Within r2SCAN meta-GGA, BCW$_{3}$ in Cmcm is found to have an elastic constant C$_{11}$ of 563 GPa, an elastic constant C$_{12}$ of 236 GPa, an elastic constant C$_{13}$ of 238 GPa, an elastic constant C$_{22}$ of 551 GPa, an elastic constant C$_{23}$ of 241 GPa and an elastic constant C$_{33}$ of 651 GPa.
Within r2SCAN+rVV10, F$_{3}$N$_{2}$Pd in C2/m is found to have an elastic constant C$_{11}$ of 22.8 GPa, an elastic constant C$_{12}$ of 14.0 GPa, an elastic constant C$_{13}$ of 11.2 GPa, an elastic constant C$_{22}$ of 133 GPa, an elastic constant C$_{23}$ of 13.7 GPa and an elastic constant C$_{33}$ of 26.0 GPa.
Ba$_{2}$Mg$_{2}$Zn$_{3}$ in C2/m was studied in r2SCAN meta-GGA, where its elastic constant C$_{46}$ equals -6.0 GPa.
BiGe$_{2}$Pd$_{8}$ in C2/m was studied in r2SCAN meta-GGA, where its elastic constant C$_{44}$ equals 56.4 GPa, its elastic constant C$_{55}$ equals 27.5 GPa, its elastic constant C$_{66}$ equals 62.9 GPa, its elastic constant C$_{15}$ equals -10.8 GPa, its elastic constant C$_{25}$ equals 3.8 GPa and its elastic constant C$_{35}$ equals -4.0 GPa.
Within r2SCAN meta-GGA, ponomarevite (Cl$_{10}$Cu$_{4}$K$_{4}$O) is found to have an elastic constant C$_{11}$ of 29.2 GPa, an elastic constant C$_{12}$ of 13.5 GPa, an elastic constant C$_{13}$ of 12.2 GPa, an elastic constant C$_{22}$ of 28.2 GPa, an elastic constant C$_{23}$ of 10.6 GPa and an elastic constant C$_{33}$ of 24.9 GPa.
S$_{6}$SbTl$_{3}$Y$_{2}$ in C2/m was studied in r2SCAN+rVV10, where its elastic constant C$_{46}$ equals 13.5 GPa.
Within r2SCAN+U, F$_{7}$O$_{5}$V$_{4}$ in P1 is found to have an elastic constant C$_{11}$ of 77.7 GPa, an elastic constant C$_{12}$ of 5.6 GPa, an elastic constant C$_{13}$ of -10.0 GPa, an elastic constant C$_{22}$ of 150 GPa, an elastic constant C$_{23}$ of 34.3 GPa and an elastic constant C$_{33}$ of 75.2 GPa.
Within r2SCAN meta-GGA, LaMgPt$_{2}$Zn$_{2}$ in P$\bar{3}$m1 is found to have an elastic constant C$_{11}$ of 173 GPa, an elastic constant C$_{12}$ of 108 GPa, an elastic constant C$_{13}$ of 61.1 GPa, an elastic constant C$_{33}$ of 139 GPa, an elastic constant C$_{44}$ of 31.6 GPa and an elastic constant C$_{14}$ of 0.4 GPa.